{"compound": "cubic OsO₃ (osmium(VI) oxide)", "space_group": "Pm-3m", "method": "PET-OMAD-S (machine-learned potential)", "volume [Å^3/atom]": 13.0}
{"compound": "orthorhombic B₄N₃As", "space_group": "Pmm2", "system": "ε_biax = +0.5% in the (100) plane", "method": "DFT-PBEsol", "density of electronic states g(E) within roughly 0.2 eV on either side of the Fermi level [states/eV per atom]": 0.052, "strain energy [meV per atom]": 0.620, "average in-plane stress (tensile positive) [GPa]": 3.271}